Simulation summary

adsorbate-free Co(0001), surface Co atom (bonded to 9 Co, and to Si of the adsorbate; 0.1 Å below the adsorbate-free surface's top heavy atom; one of 3 alike) beside reacted SiBr4 (split into BrSi (on Co) and 3 × Br (on Co)), surface concentration Γ = 1.19 nm⁻² by r²SCAN ΔSCF on r²SCAN+rVV10 geometries (remark: its lab check passed, but had no case like this; its calibration, in a metal, may not carry over; other products may be lower; about the mean of a spin-split line) -> Co 2p3/2 core-level binding energy relative to EF (calibrated against one experimental peak) 778.42 eV